At the r²SCAN+U level, Mg16Cu3O19 [R-3] shows a formation energy of -2.7 eV atom⁻¹.

According to r²SCAN+rVV10, SnCd14Te16 [P-42m] has a volume of 35 A^3/atom.

According to HSE, HgBeTe2 [P-42c] has a theoretical minimum direct band gap of 1.58 eV and a theoretical SOC-corrected band gap of 1.34 eV.

At the RPBE level, the Co2Mn5N (010) surface [Cmmm] (slab: large) shows an E_ad of H using RPBE of -0.06 eV, an E_ad of N using RPBE of -0.58 eV and a ΔE_H* − ΔE_N* (RPBE) of 0.52 eV.

At the r²SCAN level, the (101) surface of MgGa2Te4 [Pc] shows a surface energy σ of 0.4 J/m^2.

According to HSE06+D3, InNHCl [Pm] has a net magnetic moment μ of 0.0 μ_B/atom.

At the r²SCAN level, the L12 SnPt3 (111) surface [Pm-3m] shows a surface energy σ of 1.4 J/m^2.

At the GGA-PBEsol level, Rh2In3 [P-3m1] shows a net magnetic moment μ of 0.0 μ_B/atom.

At the r²SCAN level, Sc15Fe7TlGeS32 [Cm] shows a bulk elastic modulus of 75 GPa.

According to GGA-PBEsol, TaRu3 [Pm-3m] has a net magnetic moment μ of 0.0 μ_B/atom.

According to HSE, SnRh2Te [Pmn21] has a theoretical bandgap energy of 0.0 eV.

According to r²SCAN+rVV10, the SnZnCu2TeSe3 (20-1) surface [Cm] has a surface energy σ of 0.5 J/m^2.

At the r²SCAN level, a hydrogen interstitial defect (H_i) in Hf3N4 [C2/m] (remark: may include the filling of a band) shows an E_b of one added H atom of -0.30 eV.

According to G0W0 with the Bethe-Salpeter equation (from r²SCAN), CaAl2ThO6 [Pmma] has a theoretical optical energy gap from BSE on top of G0W0 of 6.56 eV, an energy of the lowest-lying direct excitonic state at the G₀W₀+BSE level of 6.57 eV and a theoretical electron–hole binding energy counted in the optical gap E_opt of 0.42 eV.

At the DD-r²SCANH with spin-orbit coupling level, Sn4B2O11 [P2/c] shows a DD-r2SCANH minimum direct gap minus fundamental gap of 0.13 eV.

At the r²SCAN level, Al4W24BaGe2B24 [P-42m] shows a bulk elastic modulus of 193 GPa.

At the r²SCAN level, the ZnZr3O (001) surface [Cmcm] shows a surface energy σ of 1.9 J/m^2.

At the r²SCAN+D4 level, BiTeO3Cl [Pnma] shows a calculated density of 6.31 g/cc and an energy above the convex hull of competing phases of 34 meV per atom.

At the r²SCAN+U level, KCu3Ni3GaP8O28 [P2] shows a calculated density of 4.06 g/cc and an energy above the convex hull of competing phases of 44 meV per atom.

According to HSE, NaSn2O6H3 [Cm] has a theoretical minimum direct band gap of 4.55 eV.

At the HSE level, Pb5Hf4ZrO15 [R-3] shows a theoretical bandgap energy of 3.9 eV.

At the r²SCAN+U level, Bi3Ba3O8 [P-1] shows a net magnetic moment μ of 0.0 μ_B/atom.

At the r²SCAN level, a neutral O vacancy in LiPr4CuO8 [Cmmm] (O-rich) shows a defect formation energy of 0.8 eV.

At the r²SCAN level, PtCo2Mn2Sb2 [P-4m2] shows a formation energy of -0.3 eV atom⁻¹.